Crystal & Space group & Method & Result \\
\hline
Ta2AuAl3 & P63/mmc & r²SCAN & wavelength of the dip in reflectivity 670 nm; R at the reflectance dip 50 % \\
Sc$_{4}$Rh$_{2}$AuIn & R$\bar{3}$m & r²SCAN & average partial charge on scandium by Bader partitioning 1.57 e; average partial charge on rhodium by Bader partitioning -1.78 e; average partial charge on gold by Bader partitioning -1.77 e; average partial charge on indium by Bader partitioning -0.96 e \\
K$_{2}$Ag$_{2}$SnSe$_{4}$ & P2/c & r2SCAN+rVV10 & elastic tensor component C$_{46}$ -1.1 GPa \\
CePaO$_{4}$ & I4$_{1}$/amd & HSE06 & maximum absolute local magnetic moment on Ce (atomic-sphere integration) 0.92 μ_B \\
Mg$_{3}$MoPd$_{12}$ & P4/mmm & r²SCAN & R(450 nm) 61 %; R(550 nm) 59 %; R(633 nm) 64 %; R(650 nm) 65 % \\
IrInSn$_{2}$ & Cmcm & r²SCAN & shear modulus 42.2 GPa; Young modulus 112 GPa; Poisson ratio 0.32; mass per unit volume 10.5 g/cm3; bulk modulus B 105 GPa; A^U 0.43 \\
Li₁₂PuN₆ & R-3 & r2SCAN shifted to the HSE06 gap & static refractive index n(0) 2.31; electronic dielectric constant 5.32; n(589 nm) 2.50; birefringence Δn at long wavelengths 0.097; birefringence (λ = 589 nm) 0.160; E$_{onset}$ (direct absorption, α = 1/μm) 2.19 eV \\
SnP$_{4}$O$_{11}$ & P2$_{1}$/c & r²SCAN & number of electrons in occupied 2p states per O atom 4.8; occupied O 2p band centre relative to the VBM -4.23 eV \\
K$_{2}$MnSnF$_{6}$ & R$\bar{3}$ & r2SCAN+U & calculated smallest valence-to-conduction band separation at the same k-point 3.30 eV; calculated E$_{g}$ (with SOC) 3.22 eV \\
Rb2FeSe3 & Cmcm & r2SCAN+rVV10 & volume per atom 29.9 Å3/atom \\
HfMnAu$_{4}$ & P4/mmm & r²SCAN & ε″ (interband, 0.5 eV) 28; ε″ (interband, 0.75 eV) 27; ε″ (interband, 1 eV) 25; ε″ (interband, 1.25 eV) 21; ε″ (interband, 1.5 eV) 18; ε″ (interband, 2 eV) 17 \\
Ba$_{2}$Zn$_{2}$AsPO & Cm & r²SCAN & energy separation ΔE to the next valence band 0.00 eV \\